Calculated properties

compound, symmetry, case, functional, remark, energy difference E − E(FM start) [meV per Fe atom]
Pb2FeNbO6, Fm-3m, spin-unpolarized, GGA-PBEsol, -, 146.8
L10 PdFe, -, spin-unpolarized, SCAN, doubtful: it includes the strain energy of another functional's geometry, 1671